Simulation summary

We ran optB86b-vdW on ZrSSe/PtSe2 heterobilayer (top/bottom) in AbC/AcB stacking, upper layer Se-Zr-S bottom to top (registry given bottom first, anions in caps, strained to a shared lattice constant a) (remark: not checked against measurements) and found that its out-of-plane potential difference (top minus bottom, in vacuum) is 148.2 mV, its rigid-layer shear mode frequency is 14.1 cm⁻¹ and its interlayer breathing mode of rigid layers is 29.3 cm⁻¹.

When an O atom (bonded to 1 In, 2 Ga and 1 Zn; 3.81 Å from the defect) at an O vacancy (charge 0; the missing O was bonded to 3 Ga; nearest metals Ga at 2.2 Å, Ga at 2.3 Å, Ga at 2.3 Å, Zn at 2.8 Å and Ga at 3.1 Å) in In-Ga-Zn oxide (amorphous, 1:4:1 metal atomic ratio) is calculated with LAK on r²SCAN geometries (remark: such values missed their lab check; a learned potential made the glass; includes a lasting rearrangement of the glass), the ¹⁷O NMR quadrupolar coupling parameter C_Q is -2.22 MHz.

When the band of the bend of OH bonded to three Mo (the lower in wavenumber of 2 such; one mode per cell) at the reacting site after the step H2O → OH* + H* (H2O dissociates at a bond to H) on uncovered (110) face of molybdenum (1.1 nm² supercell) is calculated with rev-vdW-DF2 (remark: not checked against measurements; the product may have lower forms), the IR band intensity per simulation cell (electric field along the surface normal) is 0.6 km/mol.

We ran HSE06 ΔSCF on r²SCAN geometries on an O atom (neighbours Zn at 1.97 Å (which has 4 O), Zn at 2.03 Å (4 O), In at 2.11 Å (5 O), In at 2.31 Å (6 O); 2.23 Å from the defect) at an O vacancy (charge +2; the missing O was bonded to 2 In and 2 Zn; nearest metals Zn at 1.7 Å, In at 2.2 Å, In at 2.3 Å, Zn at 2.9 Å and Zn at 3.2 Å) in amorphous In-Zn mixed oxide with a molar In-to-Zn ratio of 1:2 (remark: not checked against measurements; a learned potential made the glass; without the cell's charged background, about 0.2 eV higher per unit of positive charge) and found that its O 1s core-level binding energy shift relative to the O average in the defect-free film is 0.68 eV.

When a bilayer of GaSe-type GaInS2 (S-Ga-In-S from the bottom) on GaSe-type GaInS2 (S-In-Ga-S from the bottom) sliding from AbbA BaaB to AbbA CbbC stacking (sites lettered from the bottom, anions in capitals) is calculated with LDA (remark: not checked against measurements), the unit-cell parameter frozen at the single-layer value is 3.660 Å, the interlayer sliding barrier from the AbbA CbbC stacking is 18.99 meV per unit cell, the sliding barrier per area (out of AbbA CbbC stacking) is 1.636 meV/Å², the E_barrier for interlayer sliding out of AbbA BaaB stacking is 15.89 meV per unit cell and the peak interlayer shear stress (out of AbbA CbbC stacking) is 418 MPa.

When an O vacancy with added 2 F near the interface of SiO2 on Si(001) (model 2) (Si side of interface 1, d = 0.8 Å) is calculated with HISS (remark: one site in one model; not checked against measurements), the energy change on passivation, with atoms exchanged with F2 molecules and the Fermi level at the centre of the silicon band gap (negative if energy is released) is -7.66 eV and the passivation reaction energy (negative if exothermic) from 2 HF, releasing H2 (Fermi level at mid-gap of Si) is -1.58 eV.

When the bismuth-vacancy pair (BiGe–VGe) in diamond-cubic germanium in Fd-3m (at the measured lattice, charge -2, spin 1/2, about Cs symmetry, nucleus: Ge with 4 Ge at 2.46 to 2.52 Å, 2.52 Å from the atom with the most spin, mean of 2 alike) is calculated with PBEsol on HSE06 geometries (remark: probably depends on the cell's size; sensitive to the k-mesh), the atomic spin population (Voronoi partitioning) is 0.043 electrons.

We ran r²SCAN-D4//ωB97X-D3(BJ) on the gas-phase dissociative ionization e⁻ + PH(NEt2)2 → P(NEt2)2 + H⁺ + 2 e⁻ (remark: not checked against measurements) and found that its thermochemical threshold Eth(0 K) is 16.62 eV.

When bulk GaSb (F-43m) in which 3.12% of the gallium sites are occupied by magnesium (impurity density 5.5×10²⁰ cm⁻³) (ordered neutral dopants, r2SCAN+rVV10 lattice parameters of the pristine host, spin-orbit coupling neglected) is calculated with LAK on r²SCAN geometries (remark: not checked against measurements), the valence band maximum minus Fermi energy for the pristine crystal with an equal number of holes in the rigid-band picture is 0.255 eV and the D(EF) for rigid bands of the pure host at matched hole density is 3.4e+21 per eV per cm³.

When an N atom (bonded to H and 2 C, and to Co of the surface) of intact adsorbed HNMe2 on bare Co(0001) (coverage 1.19 per nm²) is calculated with PBEsol ΔSCF on r²SCAN+rVV10 geometries (remark: not checked against measurements), the core-level N 1s binding-energy shift (relative to N bonded to H and 2 C in gaseous HNMe2, after adding the adsorbate-free surface's work function) is 0.02 eV.

We ran LAK + Landauer transport on Ni occupying the Al site at the (211) twin boundary in θ-CuAl2 (solute coverage 1.36 atoms/nm²) (remark: the same calculation in r2SCAN missed its lab check on pure metals' clean boundaries; may include another fault beside the boundary; may not be converged) and found that its impurity-induced excess boundary resistance (resistance × area) is 0.044 fΩ m², its resistance-area product is 0.992 fΩ m², its average probability of electron reflection is 48.0 % and its conductance per area from the Landauer formula is 0.4845 ×10¹⁵ S/m².

We ran r²SCAN+rVV10 on an O atom (bonded to C and Si, and to Al of the surface) of intact adsorbed Si(OEt)4 on bare Al(111) (coverage 0.91 per nm²) and found that its O–C bond length is 1.48 Å, its O–Si bond length is 1.66 Å, its oxygen–aluminum bond distance to the surface is 2.27 Å and its vertical offset Δz from the highest non-H atom of the pre-adsorption surface is 2.5 Å.

When SiH2Cl2(ad) → SiHCl2(ad) + H(ad) on Ni-terminated δ-Ni2Si(100) (axis lengths b < a < c) with Ni precoverage 22.9 nm⁻² (1.05 nm² surface supercell) is calculated with rev-vdW-DF2 (remark: not checked against measurements; an adsorbed state may be short-lived; it may split as it lands), the energy change of the surface reaction, each species adsorbed on its own is -1.99 eV.

When the band of the antisymmetric Si-N stretch of NH bonded to two Si (mixed with the Si-O stretch of OH bonded to Si; one mode per cell) at the reacting site before the step O-H* + HfCl4 → O-HfCl3* + HCl on β-Si3N4(0001) with 6.0 OH/nm² and 6.0 NH/nm² (1.5 nm² supercell) is calculated with HSE06-D3(BJ) (remark: such values missed their lab check in r2SCAN+rVV10), the harm. freq. is 948 cm⁻¹.

We ran RPBE on r²SCAN+rVV10 geometries on single Re atom on suspended single-layer 1T-TiS2 with one V_S in the top face (remark: not checked against measurements; a trap on the path costs more to leave) and found that its energy barrier for penetration through the sheet from above, measured from the landing site is 0.62 eV and its through-sheet diffusion barrier from below, starting at the landing site is 1.11 eV.

We ran HSE06 at r²SCAN's lattice on the boron-vacancy pair (BAl–VAl) in 2H-aluminum nitride (charge -1, C1 symmetry, atom: the defect's B, with 4 N as neighbours) and found that its highest local vibrational mode (LVM) frequency with only this atom allowed to move is 737 cm⁻¹.

When amorphous Ti45Si30N25 (a-Ti45Si30N25) (melt-and-quench structure, atoms held fixed) is calculated with r²SCAN + Kubo-Greenwood on PBEsol geometries (remark: this method missed its lab check on glasses; quenched so fast that a real film may be bonded otherwise; a learned potential made the glass), the ρ0 is 222 uOhm cm.

When interstitial H near the Ge(001)/GeO2 interface (depth 7.7 Å in Ge (interface 2), bonded to 2 Ge in charge state +1 and to 1 Ge in charge state -1) is calculated with TASK (remark: one site in one model; shallow levels aren't counted; its depth differs with its charge), the charge state of lowest formation energy with EF at the germanium valence band edge is 1 e and the thermodynamically stable charge state for EF at the Ge CBM is -1 e.

When an O atom (bonded to 2 In and 2 Zn; 3.10 Å from the defect) at an O vacancy (charge +2; the missing O was bonded to 1 In and 3 Zn; nearest metals Zn at 1.9 Å, Zn at 2.3 Å, Zn at 2.4 Å, In at 2.5 Å and In at 3.3 Å) in amorphous In-Zn mixed oxide with a molar In-to-Zn ratio of 2:1 is calculated with r2SCAN (remark: such values missed their lab check; a learned potential made the glass), the ¹⁷O NMR quadrupolar coupling parameter C_Q is 1.51 MHz and the asymmetry parameter of the nuclear quadrupole interaction is 0.39.

When a surface O atom (bonded to 3 Zr, and to S of the adsorbate; 0.7 Å below the adsorbate-free surface's top heavy atom) beside reacted SOCl2 (split into OS (on O and Zr), HCl (with H from the slab, on Zr) and Cl (on Zr)) on monoclinic ZrO2(-111) hydroxylated to 4.5 bridged OH groups/nm² (surface coverage 0.75 nm⁻²) is calculated with r²SCAN on r²SCAN+rVV10 geometries (remark: other products may be lower), the Bader atomic charge q(O) in the electronic ground state is -1.34 e and the Q_Bader of O (final state, incl. core-hole charge) is -0.81 e.

When SiH3 adsorbed on silicon-terminated PtSi(011) (lattice axes b < a < c) with a precoverage of 17.7 Pt per nm² (1.58 nm² surface supercell) is calculated with RPBE//rev-vdW-DF2 (remark: the same calculation in rev-vdW-DF2 missed its lab check on clean surfaces; a bond is so stretched that an adsorbate may be little more than its pieces), the formation energy relative to SiH4(g) and H2(g) is -1.17 eV and the change in E_ads with respect to the pristine surface (positive = less strongly bound) is -0.58 eV.

When Re on Si's site in Si2CN4 in Aea2 is calculated with DD-RSH-CAM (remark: a charge may not be stable; the carriers may be the host's own), the highest stable charge q is 3 e.

We ran r2SCAN on an O atom (bonded to 1 In and 2 Ga; 3.99 Å from the defect) at interstitial H (charge -1; as a hydroxyl; nearest metals Ga at 2.6 Å, Ga at 2.7 Å, In at 2.9 Å, Ga at 3.0 Å and Ga at 3.4 Å) in amorphous InGaZnO4 (remark: not checked against measurements; a learned potential made the glass; metals trap two of the electrons, and in HSE06 such forms are almost never as stable as charge +1; includes a lasting rearrangement of the glass; without the cell's charged background, about 0.2 eV higher per unit of positive charge; with the core hole its sign may differ) and found that its initial-state oxygen 1s core-electron binding energy minus its mean value in the film without defects is 0.26 eV and its change in the atom's initial-state O 1s binding energy on introducing the defect is -0.04 eV.

We ran rev-vdW-DF2//r²SCAN+rVV10 on the reaction HCl(g) → Cl(surface) + 1/2 H2(g) on initially bare Ta(110), after adsorbing 1.1 Cl per nm² (0.92 nm² cell) (remark: r2SCAN+rVV10 missed its lab check) and found that its coverage-averaged reaction energy, 0 → this coverage is -2.50 eV.